DFT results

1. WHf$_{3}$O$_{8}$ (1 0 0) in Cmmm, orthorhombic, 10.2 Å film: DFT (PBE) workfunction 4.38 eV
2. TiHf$_{2}$Si$_{3}$C$_{6}$ in P31m, trigonal: DFT (PBE) formation energy per atom -0.11 eV per atom
3. Li4NCl in R-3m, (11-20) surface, 7.2 Å film: DFT (LDA) (remark: doubtful: it includes the strain energy of another functional's geometry) surface energy σ 0.66 J m-2
4. Al$_{3}$PAs$_{2}$ (0 1 0) in Cc, monoclinic, 6.0 Å film: revPBE electron affinity (EA) 5.03 eV